Q: What does r2SCAN+rVV10 give for Sb8Se9S3 (space group #2)?
A: The incompressibility is 26 GPa.

Q: What does r2SCAN give for BeGaAsTe (space group R3m) (temperature: 300)?
A: The r2SCAN BTE lattice thermal conductivity along c at 300 K is 34.84 W/mK.

Task: estimate the r2SCAN result for the (010) surface of orthorhombic CoTe2 (space group Pnnm).
Answer: WF 4.66 eV

Q: What does r2SCAN give for Al3Mg (space group #221)?
A: The incompressibility is 75 GPa.

Q: What does Ziman's formula (on r2SCAN's electron-phonon coupling, with PBEsol's spin-orbit correction) give for YLaSbTe (space group #160) (spin-orbit: if heavy)?
A: The temperature coefficient of the phonon-limited resistivity at 300 K (r2SCAN, with any spin-orbit correction) is 0.349 % per K.

Task: estimate the r2SCAN result for CrB-type YGe.
Answer: second-highest principal plasma energy divided by the highest 0.53, solar absorptance of a flat surface 52 %, luminous transmittance in daylight (10 nm film) 31 %, plasmonic quality factor −ε1/ε2 at 633 nm 0.00, reflectivity at 633 nm 39 % and difference in reflectivity between polarization directions at a wavelength of 633 nm 2 points

Q: What does r2SCAN give for Co3Mn2Si2 (space group #71)?
A: The calculated Eg is 0.00 eV.

Task: estimate the r2SCAN+rVV10 result for AlCoSe3 (space group #160).
Answer: crystallographic density Dx 5.18 g cm⁻³, decomposition energy (negative if stable) 78 meV atom⁻¹ and cohesive energy 3.96 eV/atom

Task: estimate the HSE06, on the structure from r2SCAN+U, of the electrons alone, at long wavelengths result for PdMnO4 (space group #13).
Answer: refractive index n (HSE06) 3.103 and HSE06 birefringence 0.197

Q: What does r2SCANh give for TiZrBi2O7 (space group #76)?
A: The electronic dielectric constant is 5.16, the lowest Γ-point optical vibrational wavenumber is 39 cm-1 and the highest Γ-point phonon frequency including LO–TO splitting is 839 cm-1.

Q: What does r2SCANh give for EuLaSbTe (space group #123)?
A: The heat of formation is -1.79 eV/atom.

Q: What does r2SCAN+rVV10 give for CaZrTiN3 (space group P3m1)?
A: The heat of formation is -1.82 eV/atom.

Task: estimate the r2SCAN result for Mo3WTa2 (space group #99).
Answer: crystallographic density Dx 14.12 g cm⁻³, decomposition energy (negative if stable) 5 meV atom⁻¹, cohesive energy 6.94 eV/atom and total density of states (TDOS) at EF 0.36 per eV per atom

Task: estimate the r2SCAN result for MoCrO6 (space group #14).
Answer: heat of formation -1.81 eV/atom

Task: estimate the a calculation of effective masses (r2SCAN on HSE06's structure, without spin-orbit coupling) result for α-MgH2 (space group P42/mnm).
Answer: energy separation between the CBM and the opposite-spin conduction band edge 0.00 eV, splitting between the lowest and next conduction bands at the conduction band minimum 0.51 eV, closest approach in energy of the top valence band to the next lower band around the VBM 0.76 eV, minimum eigenvalue of the hole effective-mass tensor 0.99 m₀, mh* along the heaviest direction 6.64 m₀ and depth of the highest opposite-spin valence state below the valence band maximum 0.00 eV

Q: What does the Bethe-Salpeter equation (on r2SCAN's bands, from G0W0's gap) give for Rb2Er(SeO3)F3 (space group R3m) (gap: G0W0) (remark: 4f levels left out)?
A: The calculated excitation energy of the lowest bright exciton (using the G0W0 quasiparticle gap) is 6.35 eV.

Q: What does r2SCANh give for Sn5CdRh4NbSc4Li5 (space group #8)?
A: The mean atomic volume is 16.8 A^3/atom.

Q: What does r2SCAN give for LiNi4O5 (space group C2/m) (remark: the magnetic order is undecided)?
A: The net spin moment is 0.10 Bohr magnetons per atom.

Q: What does r2SCAN give for the TiHfO (021) surface (space group #65)?
A: The γ_surf is 1.69 J/m2.

Q: What does r2SCAN give for Al2Ru (space group #139)?
A: The shear modulus μ is 138 GPa and the elastic modulus is 332 GPa.

Q: What does Boltzmann equation in PET-MAD, on a structure that the potential relaxed and DFT didn't give for Pt3Ca2O8 (space group #166) (temperature: 300)?
A: The off-diagonal share of the lattice thermal conductivity at 300 K in an MLIP-based BTE calculation is 1.24 %, the fractional four-phonon scattering rate Γ4/Γ_tot of heat-carrying phonons at 300 K from the Boltzmann transport equation (BTE) using an ML interatomic potential is 3.1 %, the phonon mean free path at 50% cumulative lattice thermal conductivity at 300 K (BTE, machine-learning potential) is 101.2 nm, the lattice thermal conductivity along the a axis at 300 K from the Boltzmann transport equation with a machine learning interatomic potential is 25.69 W/mK, the MLIP-BTE κl ∥ b at 300 K is 25.69 W/mK and the c-axis lattice thermal conductivity at 300 K from the Boltzmann transport equation with a machine-learned potential is 13.25 W/mK.

Q: What does r2SCAN+rVV10 give for Ga14Au8K (space group #164)?
A: The intraband plasma frequency maximised over crystal directions is 6.02 eV and the ħω_p,max − ħω_p,min is 5.21 eV.

Q: What does r2SCAN give for TbTeF (space group #198)?
A: The mean atomic volume is 22.5 A^3/atom.

Task: estimate the r2SCAN result for Li5ErO4 (space group P2/c).
Answer: crystallographic density Dx 4.66 g cm⁻³ and decomposition energy (negative if stable) 32 meV atom⁻¹

Task: estimate the r2SCAN result for CuCo4Nb3Ti2Ge5 (space group #119).
Answer: mean atomic volume 15.1 A^3/atom

Q: What does r2SCAN give for ZnAlON (space group Pmm2)?
A: The net spin moment is 0.00 Bohr magnetons per atom.

Task: estimate the r2SCAN+U result for WFe2O6 (space group #136).
Answer: net spin moment 0.00 Bohr magnetons per atom

Task: estimate the r2SCAN result for Mo3Ta (space group #123).
Answer: incompressibility 258 GPa

Q: What does HSE06 give for rutile-type osmium dioxide?
A: The calculated minimum direct band gap is 0.50 eV and the crystallographic density Dx is 11.49 g cm⁻³.
Experimentally, it has a density of 11.4 g/cm³ (rutile).

Q: What does r2SCAN give for Mo4C15O3N4Cl8 (space group #38)?
A: The difference in reflectivity between polarization directions at a wavelength of 633 nm is 80 points.

Q: What does HSE06 give for Ag7NbS6 (space group Pc)?
A: The calculated Eg is 1.69 eV.

Task: estimate the r2SCAN result for ZrYTe2 (space group #166).
Answer: mean atomic volume 27.6 A^3/atom